First-principles data

Q: What does PBEsol give for C diffusion along the Σ5 (210)[001] symmetric tilt grain boundary in bcc W (remark: the same calculation in r2SCAN missed its lab check)?
A: The energy change on segregation from the lowest-energy site in bulk W (negative if energetically favourable) is -2.76 eV.